[r²SCAN] Br1 F1 Mg1 [P6₃/mmc, no. 194], +2.4% uniaxial strain along [1-100], other dimensions held: electron effective mass = 0.39 electron masses
[r²SCAN] lanthanum bismuth aluminum oxide La₂BiAl₃O₉ [P3̄m1, no. 164] (remark: doubtful): electron effective mass = 0.46 electron masses